DFT results

DFT (PBEsol) gives cubic LAO (+2.4% biaxial strain in the (001) plane, other dimensions held) a lowest ω_opt(Γ) (< 0 if imaginary) of 103.3 cm⁻¹. DFT (PBEsol) predicts that MoNi (space group P-6m2) has a lowest ω_opt(Γ) (< 0 if imaginary) of 158.1 cm⁻¹. PET-OMat-S (machine-learned potential) predicts that magnesium tin nitride (MgSnN₂) (space group P3m1, #156) (on the lattice of MgGeN2) has a lowest ω_opt(Γ) (< 0 if imaginary) of 99.59 cm⁻¹. PBE+D3(BJ) predicts that Br₂MoN₂Ta (space group P6̄m2, #187) has a lowest ω_opt(Γ) (< 0 if imaginary) of -420.3 cm⁻¹.